* interstitial H near the interface of monoclinic ZrO2(001) on amorphous SiO2, 1.5 Å into the amorphous SiO2 from interface 1, bonded to 1 O at charge +1, bonded to 1 Si at charge -1: TASK (remark: one site in one model; includes a wider rearrangement of the stack; not converged with the cell's size; its depth differs with its charge; the same calculation in HSE06 missed its lab check) Fermi level above the monoclinic ZrO₂ VBM at which charge states +1 and -1 have equal formation energy 3.86 eV